Crystal & Symmetry & System & Theory & Result & observed \\
\hline
orthorhombic Ca$_2$SiS$_4$ & Pnma & Si$_{i}$ & r2SCAN with HSE06 band edges & unpaired electron number in the q = +4 state 0.00; unpaired electron number in the q = +2 state 0.00; unpaired electron number in the q = +1 state 1; unpaired electron number in the q = 0 state 0.00; unpaired electron number in the q = -1 state 1; unpaired electron number in the q = -2 state 0.00 & - \\
trigonal NiCoAsO$_6$ & P-31c & - & r2SCAN & net magnetization 0.4 μ_B/atom & - \\
trigonal InAlVF$_6$(11-20) & P312 & terminated by F over F & r2SCAN+U & energy of the lowest unoccupied surface state below the CBM 0.24 eV; isotropic surface stress f (tensile positive) 0.2 N/m & - \\
PaCl5 & C2/c & (010) surface, ending in Cl over 2 Cl, from the bulk band edges & r2SCAN+rVV10 & ionization potential (IP) 8.4 eV & - \\
3R-MoSeS & R3m & - & r2SCAN+rVV10 & heat of formation -0.9 eV per atom & - \\
As2Te1.889Se1.111 & C2/m & random alloy & HSE06 & theoretical band gap including spin-orbit coupling 0.77 eV; theoretical minimum vertical gap between the valence and conduction bands 0.97 eV; theoretical E$_g$ bowing factor 0.34 eV & - \\
α-MgH$_2$(100) & P4$_2$/mnm & terminated by H over Mg, from the bulk band edges & HSE06 & ionization potential (IP) 7.3 eV & - \\
α-B(10-14) & - & terminated by B over B & r2SCAN & workfunction 5.1 eV & B (phase not stated): work function = 4.45 eV (relatively uncertain, thermionic emission) \\